{"compound": "CsCl-type CsBr", "space_group": "Pm-3m", "system": "at 8 GPa", "experiment": "CsBr (CsCl structure, Pm-3m) at ambient pressure: Poisson's ratio 0.266 (293 K, Hill average of single-crystal constants, ultrasonic pulse); CsBr (CsCl type, Pm-3m) at ambient pressure: C12 8.07 GPa (single crystal, 298 K, adiabatic), C44 7.5 GPa (single crystal, 298 K); CsBr (Pm-3m) at ambient pressure: shear modulus 8.9 GPa (298 K, Hill average of single-crystal elastic constants, ultrasonic), Young's modulus 22 GPa, C11 30.91 GPa (single crystal, 300 K, adiabatic, ultrasonic)", "method": "PET-OMAD-S (machine-learned potential)", "shear modulus (Hill average) [GPa]": 23.41, "Young's modulus (Hill average) [GPa]": 61.03, "elastic constant C11 [GPa]": 68.65, "elastic constant C12 [GPa]": 43.27, "elastic constant C44 [GPa]": 35.25, "Poisson's ratio (Hill average)": 0.303}